rev-vdW-DF2 predicts that OH adsorbed on Rh(111) precovered with 7.9 O per nm² (1.01 nm² cell) (remark: the layer rearranges into a higher form than its reference, and a lower one may exist; the search may have missed a lower arrangement of the layer) has a shortest bond from adsorbate O to surface Rh of 2.09 Å and a O-H bond length within the adsorbate of 0.98 Å.